We ran GGA-PBEsol on rock-salt EuS (Fm-3m) (+0.8% uniaxial strain along [111]) (remark: doubtful) and found that its DOS within ~0.2 eV of E$_{F}$ is 0.706 states/eV per atom and its spin polarization near the Fermi level is 82.42 %.
When Co$_{2}$NiSn$_{2}$S$_{2}$ (C2/m) is calculated with MACE-MPA-0 (machine-learned potential) (remark: without LO-TO splitting), the top zone-centre optical mode is 368 cm^-1.
When K$_{2}$PbBrF$_{6}$ (Fm$\bar{3}$m) is calculated with PET-MAD-S 1.6 (machine-learned potential), the cell volume per atom is 22.7 Å^3/atom.
We ran HSE06@PBE on a nanosheet of HfW$_{2}$S$_{3}$Se$_{3}$ and found that its EA is 5.07 eV.
We ran GGA-PBEsol on RuFe$_{2}$Ni (P4/mmm) and found that its DOS within ~0.2 eV of E$_{F}$ is 1.722 states/eV per atom, its spin polarization near the Fermi level is -24.24 % and its highest spin magnetic moment among all atomic sites is 2.714 μB.
We ran GGA-PBEsol on spinel MnCr$_{2}$O$_{4}$ and found that its heat of formation is -1.84 eV per atom.
When a sheet of MoTe2 is calculated with DFT-LDA, the VBM depth below vacuum is 5.13 eV.
We ran HSE06@PBE on In$_{2}$GaAlS$_{6}$ (Cm) (+3% (010) biaxial strain, out-of-plane dimension fixed) and found that its calculated minimum vertical band gap is 2.382 eV.